| Compound | Case | Theory | Remark | Result |
|---|---|---|---|---|
| bilayer of MoSiGeN4 (N-Si-N-Mo-N-Ge-N from the bottom) on MoSi2N4 in AbBcBbA CaAbAaC stacking | stacking listed bottom to top, anions in uppercase, layers strained to a common in-plane lattice constant | HSE06-D3(BJ) on r2SCAN+rVV10 geometries | not checked against measurements; sensitive to the layer spacing, which this method didn't relax | energy relative to AbBcBbA BcCaCcB stacking 0.06 meV per unit cell |
| bilayer of WSiGeN4 (N-Ge-N-W-N-Si-N from the bottom) on WSiGeN4 (N-Si-N-W-N-Ge-N from the bottom) midway between AbBcBbA BcCaCcB and AbBcBbA CaAbAaC stacking | stacking notation starts at the bottom, capitals mark anions | r2SCAN+rVV10 | not checked against measurements | energy relative to AbBcBbA BcCaCcB stacking 15.49 meV per unit cell; interlayer spacing between the facing atomic planes 2.943 Å |